Simulation summary

When palladium (+1.6% uniaxial strain along [111]) is calculated with optB88-vdW, the calculated E_gap is 0.0 eV. When unstrained Pd (Fm-3m) is measured, the band gap is 0 eV (a metal, no gap).
When La₂PdZnO₆ (space group R3̄) is calculated with HSE06, the heat of formation is -2.3 eV/atom.
When CrMoPd₈ (space group P4/m) is calculated with PBEsol (remark: not the ground state), the average volume per atom is 14 Å³/atom.
When RbY2TlTe4 (space group P-6m2) is calculated with r²SCAN, the average volume per atom is 36 Å³/atom.